{"formula": "nitrogen-on-oxygen substitutional defect in amorphous indium-gallium-zinc oxide (In:Ga:Zn molar ratio of 2:1:1)", "case": "on a host O site, original nearest neighbours Ga (1.83 Å), Ga (1.88 Å) and In (2.12 Å)", "xc": "HISS", "remark": "a learned potential made the glass; not checked against measurements, and a related check on crystals missed; one site in one model", "reaction energy of filling the O vacancy (negative if favourable) (from ½N2, charge 0 when empty and -1 when filled, Fermi level at the conduction band minimum) [eV]": -0.54, "reaction energy of filling the O vacancy (negative if favourable) (from ½N2, charge +2 when empty and -1 when filled, Fermi level at the conduction band minimum) [eV]": -0.52}